Relaxed structures from a DFT study of Cd on Zn's site at the perfect screw dislocation in ZnTe (F-43m)

They can include metastable forms and reference structures, such as a clean host or a free molecule. Learned potentials proposed many of the starting structures, and made any amorphous part.

The defect in the dipole's cell (CdTe288Zn287), relaxed in r2SCAN:
576
Lattice="22.9788 -21.1906 2.1604 22.2197 21.1906 -2.162 0 0 17.2967" pbc="T T T"
Zn 32.445 11.049 -1.03
Te 14.888 10.09 -0.872
Zn 29.929 7.57 -0.757
Te 29.93 10.212 -0.788
Zn 14.907 7.44 -0.747
Zn 17.388 10.97 -0.697
Te 17.382 13.616 -0.704
Zn 27.391 14.6 -0.672
Te 19.929 6.581 -0.553
Te 27.439 6.673 -0.561
Te 22.408 10.143 -0.598
Zn 24.9 11.051 -0.623
Te 24.895 13.7 -0.585
Zn 19.872 14.518 -0.582
Zn 22.416 7.495 -0.513
Zn 19.958 3.933 -0.354
Zn 27.456 4.034 -0.357
Te 19.851 17.165 -0.448
Zn 22.33 18.082 -0.4
Te 24.988 3.103 -0.274
Te 22.24 20.725 -0.12
Te 22.639 -0.463 0.087
Zn 17.654 0.378 0.072
Zn 25.103 0.468 0.096
Te 15.21 -0.553 0.162
Te 30.044 -0.415 0.195
Te 6.109 3.155 0.331
Zn 22.712 -3.107 0.355
Te 27.754 -3.937 0.471
Zn 38.763 3.868 0.466
Zn 15.231 -3.171 0.562
Zn 30.271 -3.085 0.597
Zn 8.559 4.101 0.637
Te 36.285 2.946 0.712
Te 8.595 6.723 0.765
Te 32.819 -7.49 0.875
Zn 12.744 -6.669 0.959
Te 12.741 -4.037 0.967
Zn 33.722 7.495 0.989
Te 11.113 10.147 1.031
Zn 35.345 -6.681 1.137
Te 35.355 -4.054 1.104
Zn 11.127 7.497 1.135
Te 33.713 10.145 1.087
Te 10.222 -7.491 1.242
Zn 13.629 10.985 1.258
Te 13.691 2.947 1.421
Te 31.204 6.697 1.377
Zn 28.663 11.093 1.394
Zn 16.12 14.491 1.446
Zn 37.838 -3.178 1.52
Zn 7.663 -3.083 1.536
Te 16.162 6.536 1.455
Te 18.649 10.094 1.483
Te 26.168 10.19 1.53
Te 28.667 13.741 1.461
Zn 16.175 3.874 1.65
Zn 31.196 4.064 1.557
Zn 18.655 7.443 1.584
Zn 26.17 7.544 1.599
Zn 21.141 11.002 1.559
Te 21.136 13.651 1.578
Zn 23.626 14.56 1.592
Te 5.149 -3.938 1.652
Te 23.685 6.63 1.661
Te 23.601 17.209 1.738
Te 21.241 3.059 1.845
Te 28.729 3.148 1.819
Te 37.868 -0.555 1.871
Zn 23.715 3.985 1.857
Te 7.425 -0.413 1.957
Zn 40.299 0.388 2.018
Zn 2.477 0.472 2.058
Zn 13.82 0.316 2.222
Zn 21.367 0.423 2.209
Te 18.913 -0.51 2.258
Te 26.38 -0.42 2.294
Zn 28.844 0.538 2.332
Te 21.622 -18.132 2.434
Zn 24.092 -17.202 2.432
Zn 9.687 0.695 2.438
Te 23.982 -3.979 2.539
Zn 18.968 -3.151 2.545
Zn 4.842 4.041 2.507
Te 24.065 -14.559 2.623
Zn 26.467 -3.068 2.591
Te 40.09 3.005 2.557
Zn 19.034 -13.749 2.695
Zn 26.548 -13.642 2.691
Zn 21.521 -10.188 2.72
Te 21.517 -7.539 2.696
Zn 24.005 -6.628 2.686
Te 16.493 -4.064 2.716
Te 16.543 -14.658 2.823
Te 19.03 -11.098 2.792
Te 26.548 -10.998 2.753
Te 29.047 -7.449 2.819
Zn 16.503 -6.702 2.823
Te 31.578 -3.911 2.828
Te 9.87 3.255 2.829
Zn 29.043 -10.095 2.889
Te 34.256 -0.5 2.88
Zn 14.009 -10.209 3.018
Zn 31.558 -6.565 2.987
Zn 34.984 3.954 3.024
Te 14.003 -7.567 3.086
Te 34.999 6.599 3.093
Zn 11.501 -3.088 3.161
Zn 34.134 -3.07 3.217
Te 36.599 -7.562 3.345
Zn 32.445 11.052 3.292
Te 11.642 -0.497 3.442
Te 12.393 6.582 3.354
Zn 8.96 -6.578 3.45
Zn 12.443 3.93 3.469
Zn 29.922 7.583 3.548
Te 14.888 10.089 3.453
Te 29.928 10.221 3.53
Te 8.971 -3.92 3.624
Zn 14.907 7.439 3.577
Zn 17.389 10.969 3.628
Te 17.384 13.615 3.619
Te 39.086 -4.059 3.708
Te 32.495 3.17 3.675
Te 22.409 10.142 3.726
Zn 24.901 11.051 3.699
Te 24.896 13.7 3.739
Zn 19.874 14.517 3.742
Zn 27.392 14.599 3.652
Te 19.93 6.58 3.771
Te 27.436 6.675 3.758
Zn 22.417 7.494 3.81
Zn 41.565 -3.152 3.885
Zn 3.867 -3.073 3.855
Te 17.483 3.004 3.877
Te 19.853 17.163 3.875
Zn 22.332 18.08 3.924
Te 24.982 3.105 4.044
Zn 19.958 3.932 3.968
Zn 27.452 4.033 3.961
Zn 36.457 0.262 4.068
Te 41.508 -0.51 4.177
Te 3.733 -0.426 4.181
Zn 43.965 0.423 4.235
Zn 6.17 0.54 4.175
Te 22.243 20.723 4.204
Te 22.623 -0.466 4.4
Zn 17.655 0.377 4.395
Zn 25.079 0.47 4.393
Te 15.211 -0.553 4.486
Te 25.357 -18.084 4.571
Zn 20.341 -17.256 4.634
Te 30.058 -0.426 4.571
Te 20.232 -4.027 4.719
Zn 22.71 -3.11 4.677
Te 6.109 3.155 4.656
Te 20.311 -14.61 4.832
Zn 22.796 -13.696 4.798
Te 27.732 -3.955 4.791
Zn 38.774 3.871 4.784
Te 27.814 -14.511 4.855
Te 22.787 -11.05 4.878
Zn 25.276 -10.142 4.907
Te 25.269 -7.496 4.864
Zn 20.253 -6.672 4.856
Zn 15.231 -3.17 4.886
Zn 30.228 -3.071 4.901
Cd 32.71 0.476 4.886
Zn 15.291 -13.748 5.025
Zn 17.771 -10.221 4.971
Te 17.765 -7.576 4.973
Zn 27.762 -6.602 4.951
Te 36.304 2.92 5
Zn 8.559 4.101 4.961
Zn 30.299 -13.607 5.063
Te 15.272 -11.1 5.147
Te 30.307 -10.969 5.077
Te 8.595 6.723 5.09
Te 32.816 -7.488 5.197
Zn 32.825 -10.139 5.31
Zn 12.744 -6.667 5.283
Te 12.741 -4.036 5.291
Zn 33.719 7.506 5.304
Te 35.334 -4.024 5.436
Te 11.113 10.147 5.355
Te 33.712 10.154 5.413
Zn 35.334 -6.664 5.469
Zn 11.127 7.497 5.459
Te 10.222 -7.489 5.566
Zn 13.628 10.987 5.58
Te 13.691 2.947 5.745
Te 31.19 6.735 5.692
Zn 28.663 11.094 5.717
Zn 31.177 4.113 5.78
Te 16.163 6.536 5.78
Te 18.651 10.093 5.808
Te 28.667 13.741 5.785
Zn 16.122 14.488 5.768
Zn 37.825 -3.18 5.868
Zn 7.664 -3.083 5.859
Zn 18.656 7.442 5.908
Zn 26.17 7.545 5.918
Te 26.169 10.191 5.853
Zn 21.143 11.001 5.883
Te 21.138 13.65 5.902
Zn 23.628 14.559 5.915
Te 5.15 -3.938 5.976
Zn 16.176 3.873 5.974
Te 23.685 6.629 5.984
Te 28.723 3.145 6.131
Te 23.602 17.208 6.062
Te 37.78 -0.546 6.216
Te 21.239 3.058 6.169
Zn 23.711 3.985 6.178
Te 7.426 -0.413 6.28
Zn 40.24 0.381 6.359
Zn 2.479 0.472 6.381
Zn 13.821 0.316 6.546
Zn 21.367 0.423 6.532
Te 18.912 -0.51 6.582
Te 26.301 -0.432 6.609
Zn 28.734 0.516 6.604
Te 21.62 -18.133 6.76
Zn 24.091 -17.205 6.757
Zn 9.688 0.695 6.762
Zn 4.842 4.041 6.832
Te 24.063 -14.561 6.948
Te 23.974 -3.986 6.866
Zn 18.968 -3.152 6.869
Zn 26.459 -3.076 6.913
Te 40.084 3.004 6.882
Zn 19.036 -13.75 7.02
Zn 26.547 -13.645 7.016
Zn 21.52 -10.191 7.045
Te 21.513 -7.543 7.021
Zn 24.001 -6.633 7.012
Te 16.492 -4.063 7.04
Te 16.544 -14.658 7.145
Te 19.029 -11.1 7.116
Te 26.545 -11.001 7.078
Te 29.039 -7.456 7.145
Zn 16.503 -6.701 7.147
Te 31.533 -3.933 7.14
Zn 29.04 -10.101 7.215
Te 9.87 3.255 7.153
Zn 14.01 -10.205 7.342
Zn 31.551 -6.592 7.316
Zn 35.058 3.937 7.26
Te 14.003 -7.564 7.41
Te 34.128 -0.462 7.36
Te 34.989 6.585 7.405
Zn 11.502 -3.088 7.485
Zn 34.048 -3.118 7.538
Zn 32.444 11.054 7.618
Te 36.598 -7.559 7.665
Te 12.394 6.583 7.678
Zn 8.961 -6.578 7.775
Te 11.642 -0.497 7.766
Zn 12.444 3.93 7.793
Te 14.889 10.09 7.775
Te 8.972 -3.92 7.949
Zn 14.908 7.44 7.901
Zn 29.915 7.589 7.875
Te 29.925 10.226 7.858
Te 17.384 13.615 7.943
Te 39.091 -4.062 8.031
Te 32.467 3.294 7.963
Te 22.41 10.141 8.05
Zn 17.39 10.969 7.951
Zn 24.902 11.05 8.024
Zn 27.393 14.598 7.976
Te 19.931 6.579 8.096
Te 27.433 6.677 8.082
Zn 22.417 7.493 8.133
Te 24.898 13.699 8.063
Zn 19.874 14.516 8.065
Zn 41.57 -3.152 8.208
Zn 3.868 -3.073 8.178
Te 17.484 3.003 8.201
Te 19.854 17.163 8.198
Zn 22.333 18.08 8.247
Zn 19.959 3.931 8.294
Zn 27.445 4.037 8.265
Zn 36.485 0.392 8.434
Zn 32.203 0.767 8.432
Te 24.978 3.107 8.368
Te 41.503 -0.511 8.492
Te 3.734 -0.427 8.504
Zn 6.171 0.54 8.499
Te 22.241 20.723 8.523
Zn 43.961 0.423 8.553
Te 22.61 -0.468 8.732
Zn 17.656 0.377 8.72
Zn 25.061 0.474 8.732
Te 15.211 -0.554 8.81
Te 25.357 -18.085 8.896
Te 29.985 -0.42 8.852
Zn 20.341 -17.26 8.959
Te 20.229 -4.029 9.045
Zn 22.706 -3.111 9.003
Te 6.11 3.155 8.98
Zn 22.795 -13.697 9.123
Te 27.742 -3.939 9.119
Zn 38.782 3.876 9.107
Te 20.309 -14.613 9.157
Te 27.814 -14.512 9.18
Te 22.788 -11.05 9.202
Zn 25.278 -10.14 9.232
Te 25.272 -7.492 9.189
Zn 20.251 -6.674 9.181
Zn 15.231 -3.171 9.211
Zn 30.257 -3.087 9.25
Zn 15.286 -13.753 9.345
Zn 17.768 -10.224 9.295
Te 17.763 -7.579 9.298
Zn 27.766 -6.592 9.279
Te 36.289 2.96 9.323
Zn 8.559 4.101 9.285
Zn 30.3 -13.608 9.388
Te 30.307 -10.97 9.402
Te 8.596 6.723 9.414
Te 15.268 -11.105 9.47
Te 32.818 -7.489 9.523
Zn 32.826 -10.14 9.635
Zn 12.745 -6.667 9.608
Te 12.741 -4.036 9.616
Zn 33.722 7.495 9.63
Te 35.321 -4.008 9.749
Te 11.114 10.147 9.679
Te 33.712 10.145 9.735
Zn 35.334 -6.648 9.783
Zn 11.128 7.497 9.783
Te 10.222 -7.487 9.892
Zn 13.628 10.992 9.9
Te 31.189 6.734 10.017
Zn 28.662 11.096 10.046
Te 13.692 2.947 10.069
Te 16.164 6.535 10.103
Te 18.651 10.093 10.131
Te 28.666 13.742 10.112
Zn 16.119 14.496 10.089
Zn 37.821 -3.159 10.172
Zn 7.665 -3.084 10.184
Zn 31.141 4.117 10.165
Zn 18.657 7.442 10.232
Zn 26.169 7.545 10.245
Te 26.168 10.191 10.179
Zn 21.143 11 10.207
Te 21.139 13.65 10.225
Zn 23.628 14.558 10.239
Te 5.152 -3.939 10.3
Zn 16.177 3.872 10.299
Te 23.684 6.631 10.311
Te 23.604 17.207 10.384
Te 37.79 -0.54 10.543
Te 21.24 3.058 10.495
Te 28.701 3.153 10.455
Zn 23.712 3.987 10.506
Te 7.428 -0.413 10.604
Zn 40.244 0.377 10.679
Zn 2.477 0.471 10.703
Te 18.909 -0.511 10.911
Te 26.318 -0.427 10.932
Zn 13.823 0.316 10.871
Zn 21.361 0.424 10.864
Zn 28.75 0.541 10.96
Te 21.618 -18.134 11.085
Zn 24.089 -17.205 11.082
Zn 9.691 0.694 11.085
Te 23.976 -3.983 11.19
Zn 18.967 -3.153 11.195
Zn 26.461 -3.074 11.242
Te 40.079 3.002 11.207
Zn 4.841 4.041 11.156
Te 24.063 -14.561 11.273
Zn 19.035 -13.749 11.344
Zn 26.547 -13.644 11.341
Te 21.515 -7.541 11.345
Zn 24.003 -6.631 11.337
Te 19.029 -11.099 11.44
Te 26.547 -10.999 11.402
Zn 21.52 -10.19 11.369
Te 16.492 -4.065 11.365
Te 16.541 -14.655 11.468
Zn 29.041 -10.098 11.539
Te 29.043 -7.451 11.469
Zn 16.502 -6.703 11.472
Te 31.566 -3.923 11.473
Te 9.871 3.255 11.477
Zn 31.556 -6.582 11.641
Te 34.225 -0.486 11.609
Zn 35.024 3.933 11.634
Zn 14.009 -10.209 11.666
Te 14.002 -7.568 11.734
Te 34.991 6.582 11.734
Zn 11.502 -3.088 11.81
Zn 34.093 -3.08 11.901
Zn 32.446 11.049 11.943
Te 36.596 -7.553 11.981
Te 12.394 6.582 12.002
Zn 8.96 -6.577 12.101
Te 11.644 -0.497 12.091
Zn 12.444 3.93 12.117
Te 14.889 10.089 12.094
Zn 14.908 7.44 12.222
Zn 29.917 7.586 12.209
Te 29.927 10.223 12.184
Te 39.085 -4.054 12.344
Te 8.972 -3.92 12.274
Te 32.462 3.255 12.286
Zn 17.389 10.97 12.273
Te 17.384 13.616 12.261
Zn 27.391 14.598 12.303
Te 19.931 6.58 12.421
Te 27.433 6.679 12.41
Te 22.409 10.142 12.376
Zn 24.901 11.05 12.35
Te 24.896 13.699 12.389
Zn 19.874 14.518 12.387
Zn 41.566 -3.151 12.529
Zn 3.87 -3.074 12.502
Te 17.485 3.004 12.527
Zn 22.418 7.494 12.461
Te 19.856 17.163 12.517
Zn 19.96 3.933 12.62
Zn 27.442 4.04 12.607
Zn 22.334 18.081 12.569
Zn 32.284 0.691 12.664
Te 24.978 3.106 12.695
Te 41.508 -0.51 12.812
Te 3.737 -0.428 12.825
Zn 36.415 0.329 12.821
Zn 6.173 0.54 12.821
Te 22.25 20.724 12.841
Zn 43.964 0.424 12.875
Zn 17.657 0.378 13.049
Te 15.212 -0.553 13.137
Te 22.619 -0.466 13.057
Zn 25.073 0.471 13.06
Te 25.356 -18.085 13.22
Te 30.025 -0.414 13.165
Zn 20.335 -17.259 13.284
Zn 22.709 -3.11 13.329
Te 6.11 3.154 13.303
Zn 22.794 -13.697 13.447
Te 20.231 -4.028 13.369
Te 27.747 -3.939 13.443
Zn 38.773 3.872 13.436
Te 20.308 -14.613 13.481
Te 27.813 -14.512 13.504
Te 22.788 -11.05 13.526
Te 25.274 -7.491 13.513
Zn 20.252 -6.673 13.506
Zn 15.231 -3.171 13.536
Zn 17.768 -10.224 13.62
Zn 25.278 -10.139 13.556
Te 17.764 -7.579 13.622
Zn 27.769 -6.591 13.603
Zn 30.259 -3.084 13.566
Zn 8.559 4.101 13.609
Zn 15.287 -13.755 13.673
Zn 30.299 -13.607 13.711
Te 30.307 -10.97 13.725
Te 36.289 2.945 13.664
Te 8.596 6.723 13.738
Te 15.268 -11.106 13.794
Te 32.82 -7.491 13.847
Zn 12.744 -6.669 13.932
Te 12.741 -4.037 13.94
Zn 32.826 -10.14 13.959
Zn 33.725 7.493 13.962
Te 11.114 10.146 14.004
Zn 35.341 -6.663 14.114
Te 35.339 -4.031 14.089
Zn 11.127 7.497 14.107
Te 33.713 10.143 14.06
Te 10.222 -7.491 14.215
Zn 13.632 10.98 14.225
Te 31.195 6.719 14.342
Te 13.691 2.947 14.393
Te 16.162 6.538 14.427
Zn 28.664 11.09 14.374
Te 28.667 13.739 14.437
Zn 16.125 14.488 14.413
Zn 37.829 -3.166 14.502
Zn 7.663 -3.083 14.509
Zn 31.16 4.096 14.494
Te 18.648 10.096 14.455
Te 26.169 10.191 14.505
Zn 21.14 11.003 14.531
Te 5.15 -3.939 14.626
Zn 16.176 3.875 14.622
Te 23.687 6.629 14.637
Zn 18.655 7.445 14.556
Zn 26.171 7.544 14.575
Te 21.135 13.652 14.55
Zn 23.625 14.56 14.564
Te 23.599 17.21 14.71
Te 21.243 3.058 14.822
Te 28.711 3.15 14.783
Zn 23.716 3.985 14.836
Te 37.81 -0.548 14.881
Te 7.424 -0.413 14.929
Zn 40.255 0.381 15
Zn 2.484 0.472 15.024
Te 18.917 -0.509 15.236
Zn 13.82 0.316 15.195
Zn 21.373 0.424 15.192
Te 26.34 -0.427 15.255
Zn 28.78 0.536 15.281
Te 21.616 -18.133 15.409
Zn 24.088 -17.204 15.406
Zn 9.687 0.694 15.412
Te 23.982 -3.981 15.514
Zn 18.969 -3.151 15.519
Te 40.079 3.002 15.534
Zn 4.842 4.042 15.479
Te 24.063 -14.56 15.596
Zn 26.468 -3.073 15.568
Zn 19.034 -13.749 15.669
Zn 26.547 -13.643 15.664
Te 26.547 -10.998 15.726
Zn 21.52 -10.189 15.693
Te 21.516 -7.54 15.669
Zn 24.005 -6.629 15.661
Te 16.493 -4.064 15.689
Te 16.541 -14.657 15.795
Te 19.029 -11.099 15.764
Te 29.046 -7.449 15.793
Zn 16.503 -6.702 15.796
Te 31.571 -3.92 15.794
Te 9.87 3.255 15.802
Zn 29.042 -10.096 15.862
Te 34.24 -0.491 15.941
Zn 14.01 -10.21 15.991
Zn 31.559 -6.577 15.963
Zn 35.039 3.925 15.962
Te 14.003 -7.568 16.058
Zn 11.501 -3.089 16.133
Te 34.993 6.579 16.064
Zn 34.103 -3.083 16.223
Te 36.605 -7.57 16.306
Te 12.393 6.582 16.326
Zn 8.96 -6.579 16.424
Te 11.642 -0.498 16.414
Zn 12.443 3.93 16.441
Te 8.971 -3.921 16.598
Te 32.477 3.248 16.621
Te 39.101 -4.065 16.667
Zn 3.866 -3.072 16.827
Te 17.483 3.004 16.85
Zn 41.576 -3.152 16.852
Zn 32.312 0.684 17.023
Te 41.534 -0.51 17.126
Zn 36.425 0.341 17.144
Zn 6.169 0.54 17.148
Te 3.732 -0.426 17.153
Zn 43.983 0.426 17.194
Te 25.358 -18.084 17.542
Zn 20.334 -17.259 17.609
Te 20.234 -4.026 17.692
Te 20.309 -14.612 17.805
Te 27.814 -14.511 17.827
Zn 22.794 -13.696 17.771
Te 25.276 -7.49 17.837
Zn 20.253 -6.672 17.829
Te 22.789 -11.049 17.85
Zn 17.769 -10.223 17.944
Zn 25.279 -10.138 17.88
Te 17.765 -7.578 17.946
Zn 27.77 -6.589 17.927
Zn 15.285 -13.754 18
Zn 30.3 -13.608 18.035
Te 30.307 -10.97 18.049
Te 15.269 -11.105 18.119
Zn 32.825 -10.139 18.282
